{"compound": "orthorhombic TaW₅Mo₆", "space_group": "Immm", "method": "r²SCAN", "plasma frequency [eV]": 6.28, "r.m.s. Fermi speed [×10⁵ m/s]": 7.38, "product of resistivity and mean free path [×10⁻¹⁶ Ω m²]": 9.91, "ωp,min [eV]": 6.16, "Drude plasma energy (maximum over directions) [eV]": 6.35, "ρ0λ along the best axis [×10⁻¹⁶ Ω m²]": 9.67}
{"compound": "monoclinic Sr₂Au₂Ga", "space_group": "C2/c", "method": "r²SCAN", "plasma frequency [eV]": 3.22, "r.m.s. Fermi speed [×10⁵ m/s]": 3.91, "product of resistivity and mean free path [×10⁻¹⁶ Ω m²]": 21.0, "ωp,min [eV]": 2.90, "Drude plasma energy (maximum over directions) [eV]": 3.75, "ρ0λ along the best axis [×10⁻¹⁶ Ω m²]": 16.3}
{"compound": "orthorhombic TiCu₅", "space_group": "Cmmm", "method": "r²SCAN", "plasma frequency [eV]": 3.99, "r.m.s. Fermi speed [×10⁵ m/s]": 3.22, "product of resistivity and mean free path [×10⁻¹⁶ Ω m²]": 11.1, "ωp,min [eV]": 2.91, "Drude plasma energy (maximum over directions) [eV]": 4.93, "ρ0λ along the best axis [×10⁻¹⁶ Ω m²]": 7.38}
{"compound": "triclinic Au₅In₂Sb₂", "space_group": "P-1", "method": "r²SCAN", "plasma frequency [eV]": 6.46, "r.m.s. Fermi speed [×10⁵ m/s]": 10.1, "product of resistivity and mean free path [×10⁻¹⁶ Ω m²]": 12.6, "ωp,min [eV]": 5.88, "Drude plasma energy (maximum over directions) [eV]": 7.02, "ρ0λ along the best axis [×10⁻¹⁶ Ω m²]": 10.9}
{"compound": "tetragonal ThMn₂Si₂", "space_group": "I4/mmm", "method": "r²SCAN", "plasma frequency [eV]": 2.37, "r.m.s. Fermi speed [×10⁵ m/s]": 3.32, "product of resistivity and mean free path [×10⁻¹⁶ Ω m²]": 30.3, "ωp,min [eV]": 2.07, "Drude plasma energy (maximum over directions) [eV]": 2.87, "ρ0λ along the best axis [×10⁻¹⁶ Ω m²]": 21.4}
{"compound": "Mg9AgIn2", "space_group": "P4/mmm", "method": "r²SCAN", "plasma frequency [eV]": 6.67, "r.m.s. Fermi speed [×10⁵ m/s]": 9.96, "product of resistivity and mean free path [×10⁻¹⁶ Ω m²]": 11.5, "ωp,min [eV]": 6.18, "Drude plasma energy (maximum over directions) [eV]": 6.90, "ρ0λ along the best axis [×10⁻¹⁶ Ω m²]": 10.9}
{"compound": "W5Si3-type Cr₅Si₃", "method": "r²SCAN", "plasma frequency [eV]": 1.35, "r.m.s. Fermi speed [×10⁵ m/s]": 1.23, "product of resistivity and mean free path [×10⁻¹⁶ Ω m²]": 36.3, "ωp,min [eV]": 1.01, "Drude plasma energy (maximum over directions) [eV]": 1.86, "ρ0λ along the best axis [×10⁻¹⁶ Ω m²]": 21.2}
{"compound": "orthorhombic Mg₂Zr₃PdPt₂Al", "space_group": "Amm2", "method": "r²SCAN", "plasma frequency [eV]": 3.43, "r.m.s. Fermi speed [×10⁵ m/s]": 3.94, "product of resistivity and mean free path [×10⁻¹⁶ Ω m²]": 17.3, "ωp,min [eV]": 2.39, "Drude plasma energy (maximum over directions) [eV]": 4.87, "ρ0λ along the best axis [×10⁻¹⁶ Ω m²]": 9.28}
{"compound": "hexagonal Sc₂Cu₃Si", "space_group": "P6₃/mmc", "method": "r²SCAN", "plasma frequency [eV]": 2.98, "r.m.s. Fermi speed [×10⁵ m/s]": 3.14, "product of resistivity and mean free path [×10⁻¹⁶ Ω m²]": 19.0, "ωp,min [eV]": 2.86, "Drude plasma energy (maximum over directions) [eV]": 3.20, "ρ0λ along the best axis [×10⁻¹⁶ Ω m²]": 16.2}
{"compound": "monoclinic Na₂Rh₃O₆", "space_group": "C2/m", "method": "r²SCAN", "plasma frequency [eV]": 1.15, "r.m.s. Fermi speed [×10⁵ m/s]": 1.43, "product of resistivity and mean free path [×10⁻¹⁶ Ω m²]": 64.2, "ωp,min [eV]": 0.28, "Drude plasma energy (maximum over directions) [eV]": 1.51, "ρ0λ along the best axis [×10⁻¹⁶ Ω m²]": 39.4}
{"compound": "rhombohedral Ti₂Ta₂NbC₅", "space_group": "R3m", "method": "r²SCAN", "plasma frequency [eV]": 5.48, "r.m.s. Fermi speed [×10⁵ m/s]": 6.49, "product of resistivity and mean free path [×10⁻¹⁶ Ω m²]": 11.3, "ωp,min [eV]": 5.21, "Drude plasma energy (maximum over directions) [eV]": 5.60, "ρ0λ along the best axis [×10⁻¹⁶ Ω m²]": 10.8}
{"compound": "hexagonal La₂Si", "space_group": "P-62m", "method": "r²SCAN", "plasma frequency [eV]": 1.43, "r.m.s. Fermi speed [×10⁵ m/s]": 1.66, "product of resistivity and mean free path [×10⁻¹⁶ Ω m²]": 43.3, "ωp,min [eV]": 1.30, "Drude plasma energy (maximum over directions) [eV]": 1.66, "ρ0λ along the best axis [×10⁻¹⁶ Ω m²]": 31.0}